Simulation summary

According to r²SCAN, an O atom (bonded to 2 Ga and 1 Zn; 3.79 Å from the defect) at interstitial H (charge -1; as a hydroxyl; nearest metals Zn at 2.5 Å, Zn at 2.5 Å, In at 2.6 Å, Ga at 2.7 Å and Ga at 2.9 Å) in reduced-density amorphous InGaZnO<sub>4</sub> (ρ = 5.53 g cm⁻³) (remark: not checked against measurements; a learned potential made the glass; metals trap two of the electrons, and in HSE06 such forms are almost never as stable as charge +1; without the cell's charged background, about 0.2 eV higher per unit of positive charge; with the core hole its sign may differ) has an initial-state contribution to the O 1s binding energy shift from the average over O atoms in the defect-free film of 0.13 eV and an O 1s binding energy shift without final-state effects, relative to the same atom in the absence of the defect of 0.03 eV.